Computed values

dimerized Si(100) (2×1) carrying 3.4 Br atoms/nm² on former H sites of an adlayer of one H per dimer atom, recoil ejection of SiBr from the surface, whole SiBr group kicked along the outward surface normal, 3 Si–Si bonds to the surface, group's Si atom 2.07 Å below the topmost atom, 1.18 nm² cell, 0 K
functional: r²SCAN molecular dynamics
remark: not checked against measurements
residual outward E$_{trans}$ of escaped SiBr (est., E$_{recoil}$ = 20.1 eV): 9.78 eV